Computed values

formula  space group  system  method  remark  V/N [Å3/atom]
Mn6Te5S  R3  +1.6% uniaxial strain along [11-20]  PET-OMat-S (machine-learned potential)  doubtful: it relaxed to a cell whose proportions differ from the given one's by over 8%  22.2
NbRu2CoAl2  Pmma  -  MS-B86bl  -  13.7
Au-Cu-In-Pb compound AuCuIn2Pb4  P3m1  -  BEEF-vdW  -  29.4
ordered Cu2Cd0.5Hg0.5SnSe2Te2  Amm2  -  PET-OMat-S (machine-learned potential)  -  28.2